Simulation summary

DFT (PBEsol) gives Ba4H4AtCl3 in I4mm a bulk modulus B0 of 28 GPa.
N12 gives In3Al3P2Sb4 in #156 a bulk modulus B0 of 55 GPa.